DFT results

[DFT (PBEsol)] Li2PtGa (F-43m): electrical resistivity at 300 K = 8.5 μΩ-cm
[hybrid DFT (HSE06)] Li4Zn2Te3Se (Fmm2): calculated minimum direct band gap = 2.08 eV, ρ = 4.35 g/cm³
[DFT (r2SCAN)] YMgSnH (P-6m2): me* = 0.30 m₀
[DFT (r2SCAN)] boron oxyfluoride (Pca2_1): net spin moment = 0.00 μB/atom
[DFT (PBEsol)] Na3Pt4B2 (Amm2): atomic volume = 17.1 Å^3/atom
[DFT (r2SCAN)] LaYSi2 (Cmcm): formation energy per atom = -0.80 eV/atom
[anisotropic Eliashberg theory in PBEsol] Zr3Zn (P4/mmm): anisotropic Eliashberg Tc = 4.6 K
[DFT (r2SCAN)] LaBiO2S (P3m1): net spin moment = 0.00 μB/atom